Calculated properties

Calculations on willemite-II trisilicon tetranitride with LDA (remark: doubtful: it includes the strain energy of another functional's geometry) yield an energy relative to the P31c structure of 76.57 meV/atom.